Calculated properties

LiAgPb2Te2F2 in P-4m2 was studied in vdW-DF-cx (remark: doubtful: it includes the strain energy of another functional's geometry), where its mixing energy relative to AgPbTeF and LiPbTeF in the P4/nmm structure equals -0.501 meV atom⁻¹.